Relaxed structures from a DFT study of these cases:
- atomic B on the Mo/Si-terminated tetragonal MoSi2(110) surface; 1.9 B atoms/nm²
- subsurface interstitial B under the Mo/Si-terminated tetragonal MoSi2(110) surface; 1.9 B atoms/nm²
- inward diffusion of B at the Mo/Si-terminated tetragonal MoSi2(110) surface; 1.9 B atoms/nm²
- outward diffusion of B at the Mo/Si-terminated tetragonal MoSi2(110) surface; 1.9 B atoms/nm²
- the transition state for diffusion of B into the Mo/Si-terminated tetragonal MoSi2(110) surface; 1.9 B atoms/nm²

They can include metastable forms, forms that only their symmetry keeps from distorting, and reference structures, such as a clean host or a free molecule. Many lattices were held, and may come from another functional. Learned potentials proposed many of the starting structures, and made any amorphous part.

A slab (1 B, 18 Mo and 36 Si atoms), relaxed in rev-vdW-DF2 with the first 18 atoms held:
55
Lattice="7.8727 0 0 -3.9298 6.8142 0 0 0 24.9" pbc="T T F"
Si -0.647 1.121 5.5
Mo 1.969 1.136 5.5
Si 4.585 1.15 5.5
Mo -1.965 3.407 5.5
Si 0.651 3.421 5.5
Si 3.292 3.393 5.5
Si -3.283 5.693 5.5
Si -0.642 5.664 5.5
Mo 1.974 5.678 5.5
Mo 0 0 7.773
Si 2.616 0.014 7.773
Si -1.318 2.286 7.773
Si 1.322 2.257 7.773
Mo 3.938 2.271 7.773
Si -2.612 4.529 7.773
Mo 0.004 4.543 7.773
Si 2.62 4.557 7.773
Si 1.327 6.8 7.773
Mo 1.967 1.136 10.039
Si 4.586 1.15 10.05
Si 7.221 1.129 10.042
Mo -1.963 3.406 10.039
Si 0.656 3.414 10.042
Si 3.292 3.393 10.05
Si -0.643 5.668 10.045
Mo 1.974 5.678 10.042
Si 4.59 5.689 10.046
Si 2.616 0.021 12.307
Si 5.261 0.004 12.318
Si -1.317 2.29 12.347
Si 1.321 2.253 12.347
Mo 3.939 2.271 12.315
Mo 0.002 4.545 12.306
Si 2.616 4.539 12.318
Si 5.261 4.522 12.307
Mo -3.927 6.812 12.306
Si -0.516 5.704 14.489
Si 4.463 5.653 14.489
Si -0.652 1.132 14.618
Mo 1.973 1.123 14.579
Mo -1.968 3.42 14.579
Si 0.656 3.411 14.618
Mo 1.974 5.678 14.561
Si 4.591 1.17 14.66
Si 3.286 3.373 14.661
B -1.963 5.678 15.903
Mo -0.073 4.578 16.739
Mo -3.853 6.779 16.739
Mo 3.939 2.271 16.8
Si 1.31 2.286 16.904
Si 6.567 2.257 16.904
Si 2.593 4.589 16.929
Si 1.355 6.767 16.929
Si 2.627 0.176 17.402
Si 5.25 4.366 17.402

A slab (1 B, 18 Mo and 36 Si atoms), relaxed in rev-vdW-DF2 with the first 18 atoms held:
55
Lattice="7.8727 0 0 -3.9298 6.8142 0 0 0 24.9" pbc="T T F"
Si -0.647 1.121 5.5
Mo 1.969 1.136 5.5
Si 4.585 1.15 5.5
Mo -1.965 3.407 5.5
Si 0.651 3.421 5.5
Si 3.292 3.393 5.5
Si -3.283 5.693 5.5
Si -0.642 5.664 5.5
Mo 1.974 5.678 5.5
Mo 0 0 7.773
Si 2.616 0.014 7.773
Si -1.318 2.286 7.773
Si 1.322 2.257 7.773
Mo 3.938 2.271 7.773
Si -2.612 4.529 7.773
Mo 0.004 4.543 7.773
Si 2.62 4.557 7.773
Si 1.327 6.8 7.773
Mo 1.969 1.136 10.034
Mo 5.907 3.407 10.033
Si -3.281 5.691 10.05
Mo 1.974 5.68 10.034
Si 4.588 1.145 10.052
Si 7.222 1.125 10.05
Si 0.652 3.419 10.051
Si 3.291 3.395 10.053
Si -0.644 5.669 10.052
Si 2.622 0.01 12.326
Mo 7.871 0 12.303
Si 1.318 2.263 12.317
Mo 3.943 2.266 12.309
Si 6.554 2.277 12.324
Si -2.613 4.536 12.316
Mo 0.002 4.543 12.299
Si 2.623 4.548 12.325
Si 1.322 6.806 12.334
Mo 1.961 1.142 14.552
Si 7.203 1.133 14.611
Mo -1.959 3.421 14.553
Si 0.652 3.409 14.605
Si 3.289 3.391 14.592
Si -0.636 5.68 14.618
Mo 1.973 5.668 14.56
Si 4.59 5.682 14.595
Si 4.596 1.137 14.669
Mo 3.901 6.812 16.731
Si 2.47 0.001 16.833
Mo 3.937 2.274 16.798
Mo 0.019 4.601 16.778
B 1.734 6.156 16.838
Si 1.238 2.241 16.864
Si 6.523 2.291 16.875
Si 2.723 4.431 16.873
Si -2.587 4.507 16.863
Si 4.364 0.056 18.174

A slab (1 B, 18 Mo and 36 Si atoms), relaxed in rev-vdW-DF2 with the first 18 atoms held:
55
Lattice="7.8727 0 0 -3.9298 6.8142 0 0 0 24.9" pbc="T T F"
Si -0.647 1.121 5.5
Mo 1.969 1.136 5.5
Si 4.585 1.15 5.5
Mo -1.965 3.407 5.5
Si 0.651 3.421 5.5
Si 3.292 3.393 5.5
Si -3.283 5.693 5.5
Si -0.642 5.664 5.5
Mo 1.974 5.678 5.5
Mo 0 0 7.773
Si 2.616 0.014 7.773
Si -1.318 2.286 7.773
Si 1.322 2.257 7.773
Mo 3.938 2.271 7.773
Si -2.612 4.529 7.773
Mo 0.004 4.543 7.773
Si 2.62 4.557 7.773
Si 1.327 6.8 7.773
Si -0.638 1.137 10.031
Mo 1.964 1.141 10.045
Si 4.579 1.16 10.028
Si -0.636 5.654 10.028
Mo 1.979 5.674 10.045
Si 4.581 5.677 10.031
Mo -1.965 3.407 10.065
Si 0.653 3.429 10.065
Si 3.29 3.385 10.065
Si 5.414 0.04 12.166
Si -1.471 6.774 12.166
Mo 0 0 12.328
Mo 3.941 2.235 12.347
Mo 0.002 4.578 12.347
Si -1.296 2.312 12.363
Si 1.313 2.276 12.355
Si 2.63 4.538 12.355
Si 5.239 4.502 12.363
B 3.936 0 13.504
Mo 2.021 1.116 14.568
Mo -1.965 3.407 14.592
Mo 1.922 5.698 14.568
Si -0.611 1.128 14.658
Si 0.653 3.411 14.697
Si 3.29 3.403 14.697
Si 4.554 5.686 14.658
Si 4.722 1.245 14.877
Si -0.779 5.569 14.877
Mo 0 0 16.768
Mo 3.923 2.295 16.847
Mo 0.019 4.519 16.847
Si 2.593 0.059 17.046
Si 1.326 2.221 16.967
Si -1.324 2.298 17.027
Si 5.267 4.516 17.028
Si 2.616 4.593 16.967
Si 1.349 6.755 17.046

A slab (1 B, 18 Mo and 36 Si atoms), relaxed in rev-vdW-DF2 with the first 18 atoms held:
55
Lattice="7.8727 0 0 -3.9298 6.8142 0 0 0 24.9" pbc="T T F"
Si -0.647 1.121 5.5
Mo 1.969 1.136 5.5
Si 4.585 1.15 5.5
Mo -1.965 3.407 5.5
Si 0.651 3.421 5.5
Si 3.292 3.393 5.5
Si -3.283 5.693 5.5
Si -0.642 5.664 5.5
Mo 1.974 5.678 5.5
Mo 0 0 7.773
Si 2.616 0.014 7.773
Si -1.318 2.286 7.773
Si 1.322 2.257 7.773
Mo 3.938 2.271 7.773
Si -2.612 4.529 7.773
Mo 0.004 4.543 7.773
Si 2.62 4.557 7.773
Si 1.327 6.8 7.773
Mo 1.97 1.137 10.034
Si 4.587 1.148 10.05
Mo -1.965 3.407 10.034
Mo 1.973 5.678 10.033
Si -0.648 1.126 10.052
Si 0.654 3.416 10.052
Si 3.288 3.396 10.05
Si -3.282 5.69 10.051
Si -0.643 5.667 10.053
Si 2.619 0.006 12.324
Mo 7.871 0.001 12.3
Si -1.312 2.281 12.325
Si 1.318 2.264 12.335
Mo 3.937 2.272 12.303
Si -2.616 4.535 12.316
Mo 0.009 4.538 12.309
Si 2.62 4.549 12.324
Si 1.326 6.807 12.317
Si -0.641 1.136 14.617
Mo 1.968 1.127 14.559
Si 4.585 1.141 14.595
Si 3.27 3.405 14.61
Mo 5.901 3.414 14.552
Si -0.645 5.664 14.592
Mo 1.978 5.692 14.554
Si 4.59 5.682 14.605
Si 0.662 3.409 14.668
Mo 3.897 2.273 16.73
Mo 0.015 0.057 16.777
B 1.725 1.623 16.825
Si 6.41 2.272 16.83
Mo 0.002 4.547 16.797
Si 5.178 4.516 16.859
Si 2.591 4.56 16.87
Si -1.213 6.708 16.879
Si 1.352 6.777 16.867
Si 0.431 2.331 18.173

A slab (1 B, 18 Mo and 36 Si atoms), relaxed in rev-vdW-DF2 with the first 18 atoms held:
55
Lattice="7.8727 0 0 -3.9298 6.8142 0 0 0 24.9" pbc="T T F"
Si -0.647 1.121 5.5
Mo 1.969 1.136 5.5
Si 4.585 1.15 5.5
Mo -1.965 3.407 5.5
Si 0.651 3.421 5.5
Si 3.292 3.393 5.5
Si -3.283 5.693 5.5
Si -0.642 5.664 5.5
Mo 1.974 5.678 5.5
Mo 0 0 7.773
Si 2.616 0.014 7.773
Si -1.318 2.286 7.773
Si 1.322 2.257 7.773
Mo 3.938 2.271 7.773
Si -2.612 4.529 7.773
Mo 0.004 4.543 7.773
Si 2.62 4.557 7.773
Si 1.327 6.8 7.773
Mo 1.969 1.136 10.033
Mo -1.964 3.407 10.036
Si 0.655 3.415 10.046
Si -0.646 5.67 10.046
Mo 1.973 5.678 10.036
Si -0.649 1.124 10.052
Si 4.587 1.148 10.052
Si 3.291 3.396 10.052
Si -3.282 5.69 10.052
Mo 0.001 0.001 12.307
Si 2.613 0.02 12.325
Si 1.326 2.252 12.325
Mo 3.938 2.271 12.307
Si 6.556 2.274 12.324
Mo 0.005 4.543 12.295
Si 2.63 4.55 12.324
Si 5.252 4.536 12.324
Si 1.326 6.811 12.324
Mo -1.963 3.408 14.548
Si 0.651 3.423 14.549
Si -0.64 5.662 14.547
Mo 1.973 5.678 14.547
Si -0.645 1.122 14.643
Mo 1.97 1.136 14.593
Si 4.585 1.15 14.644
Si 3.291 3.392 14.644
Si -3.282 5.693 14.643
Mo 0.006 4.545 16.703
Mo 0.039 0.023 16.824
Mo 3.901 2.251 16.827
Si 6.495 2.316 16.88
Si 1.194 2.463 16.878
Si 5.259 4.463 16.881
Si 2.623 4.623 16.878
Si -1.2 6.621 16.869
Si 1.383 6.768 16.879
B 1.982 1.144 17.945

A slab (1 B, 18 Mo and 36 Si atoms), relaxed in rev-vdW-DF2 with the first 18 atoms held:
55
Lattice="7.8727 0 0 -3.9298 6.8142 0 0 0 24.9" pbc="T T F"
Si -0.647 1.121 5.5
Mo 1.969 1.136 5.5
Si 4.585 1.15 5.5
Mo -1.965 3.407 5.5
Si 0.651 3.421 5.5
Si 3.292 3.393 5.5
Si -3.283 5.693 5.5
Si -0.642 5.664 5.5
Mo 1.974 5.678 5.5
Mo 0 0 7.773
Si 2.616 0.014 7.773
Si -1.318 2.286 7.773
Si 1.322 2.257 7.773
Mo 3.938 2.271 7.773
Si -2.612 4.529 7.773
Mo 0.004 4.543 7.773
Si 2.62 4.557 7.773
Si 1.327 6.8 7.773
Mo 1.968 1.133 10.03
Mo -1.965 3.408 10.032
Mo 1.977 5.679 10.031
Si -0.649 1.126 10.052
Si 4.588 1.146 10.055
Si 0.655 3.417 10.051
Si 3.29 3.396 10.053
Si -3.28 5.689 10.055
Si -0.643 5.667 10.051
Mo -0.002 0.011 12.305
Si 2.621 0.011 12.318
Si -1.314 2.281 12.322
Si 1.318 2.263 12.33
Mo 3.932 2.264 12.295
Mo 0.011 4.545 12.292
Si 2.622 4.549 12.322
Si 5.257 4.533 12.34
Si 1.326 6.808 12.333
Mo 5.886 3.439 14.517
Mo 1.988 1.138 14.562
Si 4.614 1.163 14.636
Si 0.639 3.392 14.619
Si 3.298 3.394 14.617
Si -0.655 5.662 14.584
Mo 1.978 5.668 14.552
Si 4.573 5.706 14.598
Si -0.658 1.15 14.656
Mo 0.022 4.509 16.728
Mo 7.832 0.054 16.805
Mo 4.033 2.215 16.817
Si 5.232 4.57 16.793
Si 1.16 6.615 16.826
Si 2.559 0.005 16.859
Si 1.388 2.248 16.896
Si 2.616 4.492 16.856
B 5.995 1.131 17.779
Si -1.263 2.868 17.937

A slab (1 B, 18 Mo and 36 Si atoms), relaxed in rev-vdW-DF2 with the first 18 atoms held:
55
Lattice="7.8727 0 0 -3.9298 6.8142 0 0 0 24.9" pbc="T T F"
Si -0.647 1.121 5.5
Mo 1.969 1.136 5.5
Si 4.585 1.15 5.5
Mo -1.965 3.407 5.5
Si 0.651 3.421 5.5
Si 3.292 3.393 5.5
Si -3.283 5.693 5.5
Si -0.642 5.664 5.5
Mo 1.974 5.678 5.5
Mo 0 0 7.773
Si 2.616 0.014 7.773
Si -1.318 2.286 7.773
Si 1.322 2.257 7.773
Mo 3.938 2.271 7.773
Si -2.612 4.529 7.773
Mo 0.004 4.543 7.773
Si 2.62 4.557 7.773
Si 1.327 6.8 7.773
Mo 1.97 1.136 10.032
Mo -1.965 3.408 10.034
Si 0.653 3.418 10.049
Si -0.644 5.668 10.049
Mo 1.974 5.678 10.034
Si -0.649 1.125 10.053
Si 4.588 1.147 10.052
Si 3.29 3.396 10.052
Si -3.281 5.69 10.051
Mo 0.002 0.007 12.304
Si 2.62 0.012 12.321
Si -1.315 2.28 12.327
Si 1.32 2.26 12.319
Mo 3.938 2.265 12.304
Si -2.617 4.536 12.323
Mo 0.005 4.543 12.301
Si 2.627 4.551 12.326
Si 1.326 6.806 12.325
Mo 1.97 1.135 14.567
Si 4.59 1.143 14.632
Si 7.221 1.127 14.629
Si 0.668 3.416 14.584
Si 3.301 3.394 14.619
Mo 5.899 3.412 14.553
Si -0.659 5.67 14.585
Mo 1.982 5.673 14.554
Si 4.581 5.692 14.621
Mo 0.005 4.541 16.705
Mo 7.806 0.059 16.813
Mo 4.005 2.215 16.813
Si 2.545 0.006 16.879
Si 1.393 2.266 16.878
Si -1.175 2.466 16.869
Si 2.615 4.501 16.868
Si -2.608 4.587 16.87
Si 1.184 6.611 16.889
B 5.905 1.139 17.919

A slab (1 B, 18 Mo and 36 Si atoms), relaxed in rev-vdW-DF2 with the first 18 atoms held:
55
Lattice="7.8727 0 0 -3.9298 6.8142 0 0 0 24.9" pbc="T T F"
Si -0.647 1.121 5.5
Mo 1.969 1.136 5.5
Si 4.585 1.15 5.5
Mo -1.965 3.407 5.5
Si 0.651 3.421 5.5
Si 3.292 3.393 5.5
Si -3.283 5.693 5.5
Si -0.642 5.664 5.5
Mo 1.974 5.678 5.5
Mo 0 0 7.773
Si 2.616 0.014 7.773
Si -1.318 2.286 7.773
Si 1.322 2.257 7.773
Mo 3.938 2.271 7.773
Si -2.612 4.529 7.773
Mo 0.004 4.543 7.773
Si 2.62 4.557 7.773
Si 1.327 6.8 7.773
Mo 1.964 1.135 10.027
Si 4.591 1.141 10.047
Mo -1.962 3.412 10.028
Si 0.655 3.415 10.038
Si -3.281 5.689 10.043
Mo 1.971 5.684 10.037
Si -0.651 1.128 10.061
Si 3.289 3.398 10.068
Si -0.645 5.671 10.057
Mo 0.02 0.016 12.299
Si 2.648 0.049 12.325
Si 1.33 2.272 12.327
Mo 3.927 2.292 12.253
Si 6.514 2.274 12.334
Mo -0.007 4.533 12.289
Si 5.246 4.528 12.325
Si 2.621 4.567 12.336
Si 5.239 0.016 12.379
Si -0.767 5.523 14.445
Si -0.546 1.154 14.487
Mo 1.967 1.135 14.599
Si 3.368 3.284 14.565
Mo -1.95 3.392 14.607
Si 0.702 3.444 14.612
Mo 2.019 5.664 14.553
Si 4.567 5.69 14.625
Si 4.158 0.245 15.735
B 5.89 1.289 15.859
Si 2.69 4.532 16.74
Mo 7.778 0.073 16.792
Mo 3.978 2.376 16.849
Mo 0.065 4.669 16.774
Si 1.266 2.359 16.868
Si -2.565 4.683 16.879
Si -1.329 2.599 17.319
Si 2.377 0.269 17.408
Si 1.656 6.281 17.931

A slab (1 B, 18 Mo and 36 Si atoms), relaxed in rev-vdW-DF2 with the first 18 atoms held:
55
Lattice="7.8727 0 0 -3.9298 6.8142 0 0 0 24.9" pbc="T T F"
Si -0.647 1.121 5.5
Mo 1.969 1.136 5.5
Si 4.585 1.15 5.5
Mo -1.965 3.407 5.5
Si 0.651 3.421 5.5
Si 3.292 3.393 5.5
Si -3.283 5.693 5.5
Si -0.642 5.664 5.5
Mo 1.974 5.678 5.5
Mo 0 0 7.773
Si 2.616 0.014 7.773
Si -1.318 2.286 7.773
Si 1.322 2.257 7.773
Mo 3.938 2.271 7.773
Si -2.612 4.529 7.773
Mo 0.004 4.543 7.773
Si 2.62 4.557 7.773
Si 1.327 6.8 7.773
Mo 1.973 1.138 10.034
Si 0.653 3.419 10.05
Mo 5.905 3.405 10.034
Si -3.282 5.69 10.05
Mo 1.973 5.679 10.031
Si 4.59 1.142 10.053
Si 7.222 1.123 10.054
Si 3.292 3.393 10.05
Si -0.641 5.669 10.054
Mo -0.001 0.001 12.298
Si 2.621 0.006 12.323
Si -1.313 2.277 12.323
Si 1.312 2.259 12.32
Mo 3.948 2.256 12.324
Si -2.607 4.538 12.32
Mo 0.004 4.544 12.298
Si 2.62 4.557 12.288
Si 5.237 0.02 12.38
Mo 1.972 1.129 14.543
Mo -1.96 3.401 14.544
Si 3.308 3.364 14.521
Mo 1.99 5.65 14.529
Si 7.159 1.12 14.607
B 4.464 1.36 14.604
Si 0.647 3.42 14.608
Si -3.279 5.695 14.608
Si -0.607 5.722 14.607
Si 5.159 0.154 16.488
Mo 3.933 2.28 16.65
Si 2.675 4.464 16.718
Si 1.326 2.213 16.848
Si -2.576 4.503 16.849
Mo 0.083 4.612 16.817
Mo 3.844 6.781 16.817
Si 2.553 0.065 16.866
Si -1.332 2.365 16.867
Si 1.898 5.808 18.451
